compound, symmetry, case, functional, remark, result
Cd₃Ru₂O₉, P1̄, -, "r2SCAN with independent particles and HSE06's gap, where absorption reaches 1 per μm", "by direct transitions alone, 0.02 eV above the indirect gap", absorption onset (α = 1 μm⁻¹) 1.65 eV
LaAuO₂, R3̄m, -, r2SCAN, -, formation energy per atom -2.37 eV atom⁻¹
TiFeSb, F4̄3m, gap: HSE06, "Meep, on r2SCAN+rVV10", -, mask-induced best-focus difference between two pitches 7.5 nm; dense L/S contrast of the mask 94.3 %
Pt7AgSb2, I4/mmm, -, r2SCAN, -, volume per atom 17.9 Å³/atom